NbWMo2Se8 (Cm), neutral Se-on-Mo antisite (site 2 of 2), 24-atom cell; rVV10; mean density of states in a window of roughly ±0.4 eV centred on EF: 0.529 states/eV per atom
RbKZnGe (Amm2, No. 38); r2SCAN0; theoretical Eg: 1.5 eV
Hf3RhCoCuAl3 (P-6); DFT-LDA (remark: doubtful: the average over energy may be far from the value at the Fermi level itself, and can even change the other way); mean density of states in a window of roughly ±0.4 eV centred on EF: 0.427 states/eV per atom
CsGdTe4 (P4/nbm), (100) surface, 13.5 Å film; DFT (r2SCAN); maximum site-projected spin moment: 6.811 Bohr magnetons
MnGa2S2Se2 (P1, No. 1), tin-on-gallium substitution (site 2 of 2), 1 in 10; DFT (PBEsol) (remark: doubtful); theoretical width of the largest electronic gap close to EF: 0.400 eV
tetragonal YC2 (I4/mmm), Ge substituting for C, 1 in 16; DFT (r2SCAN); mean density of states in a window of roughly ±0.4 eV centred on EF: 0.258 states/eV per atom
W2Mo3S9Se, neutral S vacancy (site 6 of 9) in a sheet, 30-atom cell, from the pure elements; DFT (PBEsol); defect formation energy: 3.1 eV
FeO (Fm-3m); AM05; total magnetic moment per atom: 2.0 μB/atom
barium disilicide (BaSi2) (P6/mmm, No. 191), gold-on-silicon substitution, 4.17% Au; DFT (r2SCAN); average of the 3 shortest interatomic distances from the doping site: 2.435 Å
Ag3TaSe2Te2 (Cmm2, No. 35), neutral tantalum self-interstitial, 32-atom cell; EV93; cell spin magnetic moment: 3.007 Bohr magnetons; maximum site-projected spin moment: 1.059 Bohr magnetons
CaGa4O7 (C2/c, No. 15), rhenium-on-gallium substitution (site 2 of 2), 1 in 8; r2SCAN+D3(BJ); substitution energy: 4.9 eV
NbCoSi (P4/nmm); hybrid DFT (HSE06); mean density of states in a window of roughly ±0.2 eV centred on EF: 0.334 states/eV per atom